DFT (PBEsol) gives NiTi2 in Fm-3m an electronic density of states near the Fermi level (within about 0.2 eV) of 1.768 states/eV per atom. LAK predicts that cubic Si₄GeC₃ in P4̄3m (+0.5% axial strain in the [111] direction) (remark: doubtful) has an electronic density of states near the Fermi level (within about 0.2 eV) of 0.083 states/eV per atom. DFT (PBE) gives a sheet of SnGeS2TeSe (+3% uniaxial strain in its plane, at right angles to a shortest lattice vector, other dimensions held) (remark: doubtful) an electronic density of states near the Fermi level (within about 0.2 eV) of 0.256 states/eV per atom. DFT (PBE) gives tetragonal CuZnBiS₄ (copper zinc bismuth sulfide) in I4̄ (at 0.5 gigapascals) (remark: doubtful) an electronic density of states near the Fermi level (within about 0.2 eV) of 0.438 states/eV per atom. LDA (VWN) predicts that a sheet of TiMoTe4 has an electronic density of states near the Fermi level (within about 0.2 eV) of 0.650 states/eV per atom. r2SCAN meta-GGA predicts that bct Sn in I4/mmm (uniaxially strained by -3.6% along [100], zero transverse strain) has an electronic density of states near the Fermi level (within about 0.2 eV) of 0.508 states/eV per atom, a mean magnitude of the group velocity on the Fermi surface of 16.04 10⁵ m/s and a tension-positive uniaxial stress of -2.790 GPa. DFT-LDA gives CuSn3 in C2/m (at 4 GPa) an electronic density of states near the Fermi level (within about 0.2 eV) of 0.428 states/eV per atom. DFT (PBE) gives KTiOTe in Pmm2 an electronic density of states near the Fermi level (within about 0.2 eV) of 0.584 states/eV per atom, a mean magnitude of the group velocity on the Fermi surface of 1.867 10⁵ m/s, a spin polarization near E_F of 81.49 % and a maximum local spin moment of 0.790 μ_B. DFT (PBEsol) predicts that hexagonal MnCoSi (manganese cobalt silicide) in P6₃/mmc has an electronic density of states near the Fermi level (within about 0.2 eV) of 0.791 states/eV per atom, a spin polarization near E_F of -22.68 % and a maximum local spin moment of 2.066 μ_B. Experimentally, MnCoSi (TiNiSi type, Pnma) has an ordered moment of 3 μB (for Mn, approximate). PBE+D3(BJ) predicts that LiGaSSe in P3m1 has an electronic density of states near the Fermi level (within about 0.2 eV) of 0.190 states/eV per atom. DFT (PBEsol) gives hexagonal GdAgPb intermetallic in P6₃/mmc (lattice fixed to that of GdCuPb) (remark: doubtful) an electronic density of states near the Fermi level (within about 0.2 eV) of 0.361 states/eV per atom and a spin polarization near E_F of -7.52 %. DFT (PBEsol) gives cubic RuSi₂ (ruthenium silicide) in Fm3̄m an electronic density of states near the Fermi level (within about 0.2 eV) of 0.732 states/eV per atom and a mean magnitude of the group velocity on the Fermi surface of 5.773 10⁵ m/s. r2SCAN meta-GGA gives orthorhombic HfVSe₄ (hafnium vanadium selenide) in Cmmm an electronic density of states near the Fermi level (within about 0.2 eV) of 0.428 states/eV per atom, a spin polarization near E_F of 73.72 % and a maximum local spin moment of 1.643 μ_B. r2SCAN meta-GGA gives orthorhombic ScHf₂Nb intermetallic in Pmm2 an electronic density of states near the Fermi level (within about 0.2 eV) of 0.795 states/eV per atom and a mean magnitude of the group velocity on the Fermi surface of 3.282 10⁵ m/s. DFT (PBE) predicts that Pt has an electronic density of states near the Fermi level (within about 0.2 eV) of 1.870 states/eV per atom, a mean magnitude of the group velocity on the Fermi surface of 4.132 10⁵ m/s, a G_Hill of 57.31 GPa, a Young's modulus (Voigt–Reuss–Hill average) of 159.8 GPa, an elastic constant C11 of 311.6 GPa and an elastic constant C12 of 219.9 GPa. As measured, it has a shear modulus of 61 GPa (polycrystal, 291 K, pure, cast), a Young's modulus of 170 GPa (fcc), a C11 of 346.7 GPa (cubic, single crystal) and a C12 of 250.7 GPa (fcc, 298 K). r2SCAN meta-GGA gives cubic NiSiC in F4̄3m an electronic density of states near the Fermi level (within about 0.2 eV) of 0.270 states/eV per atom and a mean magnitude of the group velocity on the Fermi surface of 4.883 10⁵ m/s.